| crystal | space group | case | theory | remark | computed band gap Eg [eV] | observed |
|---|---|---|---|---|---|---|
| GaScAlN2P | Cm | - | DFT-HSE06 | - | 1.77 | - |
| Sc3PdGa2 | P4/mmm | - | DFT-HSE06 | - | 0.00 | - |
| (110) Rh₄RuHf₅ surface | #123 | 7.0 Å thin film | DFT-HSE06 | - | 0.00 | - |
| (100) HgRb₂GeSe₄ surface | #82 | 11.6 Å thin film | N12-SX | - | 2.20 | - |
| (100) CuPt₅ surface | #12 | 11.6 Å thin film | DFT-HSE06 | - | 0.00 | - |
| Al₂In₂Ti₃Hf | #107 | - | DFT (LDA) | - | 0.00 | - |
| MnAsSe4 | C2/m | - | DFT (LDA) | - | 0.00 | - |
| (001) Rh₄MgSe₈ surface | #216 | 15.6 Å thin film | DFT-HSE06 | - | 0.00 | - |
| La3Bi2Te | Immm | (001) surface, 13.8 Å film | DFT-HSE06 | - | 0.00 | - |
| (100) CoYb₃ surface | #62 | 10.7 Å thin film | DFT-HSE06 | - | 0.00 | - |
| CuIr | - | film with its surfaces parallel to the (110) planes, ~8 Å thick ({110} of the parent tetragonal lattice), outermost Cu replaced by Ni | BEEF-vdW | - | 0.00 | - |
| ZnSnTe₂ | #59 | - | DFT (LDA) | - | 0.00 | - |
| (001) GeSi₄ surface | #141 | hydrogen-terminated film, 6.8 Å thick | LAK | - | 2.15 | Si0.8Ge0.2 (alloy, amorphous): optical gap 1.62 eV (film, hydrogenated (a-Si1-xGex:H), glow discharge) |
| Mn₂TaHf | #225 | - | DFT-HSE06 | - | 0.00 | - |
| Ge₂SeTe | #26 | ultrathin sheet, 3-layer-thick film | DFT-HSE06 | doubtful: the cells may differ in a second way, such as a distortion that only some of them made, so their differences needn't come from the stated change | 0.64 | - |
| (010) Ga₄InNAs₄ surface | #8 | 3.9 Å thin film | DFT-HSE06 | - | 2.61 | - |
| AlAgRuTi | #119 | - | DFT-HSE06 | - | 0.00 | - |
| Na2ZnSiSe4 | I-4 | (100) surface, 16.6 Å film | DFT-HSE06 | - | 3.22 | - |
| TaSn₂TiS₈ | #10 | ultrathin sheet, 2-layer-thick film | HSE06+D3(BJ) | - | 0.00 | - |
| (110) GaCoRuMn surface | #216 | 6.1 Å thin film | DFT-r2SCAN | - | 0.00 | - |
| PdPb2 | I4/mcm | - | DFT-HSE06 | - | 0.00 | band gap 0 eV (C16, a metal, no gap) |
| (100) PtRh₄ surface | #87 | 9.0 Å thin film | DFT-HSE06 | - | 0.00 | - |
| (10-10) Ga₂Au₂MgSr surface | #164 | 11.6 Å thin film | r²SCAN+SOC | - | 0.00 | - |
| (10-10) RhLiS₂ surface | #164 | 6.2 Å thin film | SCAN | - | 0.50 | - |
| (101) Fe₈N surface | #139 | 12.4 Å thin film | HISS | - | 0.00 | - |
| Cu₂NiTi | - | film with its surfaces parallel to the (001) planes, ~10 Å thick ({001} of the parent tetragonal lattice) | DFT-HSE06 | - | 0.00 | - |
| InZnMg₃Ca₂ | #2 | - | DFT-PBEsol | - | 0.00 | - |
| (100) GaI₂ surface | #5 | 8.2 Å thin film | DFT-HSE06 | - | 3.53 | - |
| ZnEuSbF | #129 | - | DFT-HSE06 | doubtful | 0.42 | - |
| (100) ZnTl₂SiTe₄ surface | #121 | 8.3 Å thin film | DFT-r2SCAN | - | 1.03 | - |
| (101) Ga₂Mo₂Ti surface | #127 | 9.1 Å thin film | r²SCAN-L | - | 0.00 | - |
| ScInZnSe3 | P21/m | (010) surface, 3.9 Å film | DFT-HSE06 | - | 2.82 | - |